{"compound": "IrZn4C3", "space_group": "P-1", "method": "r²SCAN", "net magnetization [μ_B/atom]": 0.00}
{"compound": "CuAgC", "space_group": "P2/m", "method": "r²SCAN", "mean atomic volume [Å³/atom]": 12.7}